DFT results

## SiO2 (P6322), +2.4% biaxial strain in the (0001) plane, other dimensions held
non-SCC DFTB (tight binding) results
strain energy: 3.544 meV atom⁻¹
direction-averaged in-plane stress σip (positive for tension): 1.571 GPa

## HgZn3S2Se2 (Cm, no. 8), -0.75% uniaxial strain along [100]
DFT (r2SCAN) results
longest Hg bond length in the first coordination shell: 2.633 Å
average lateral strain: 0.223 %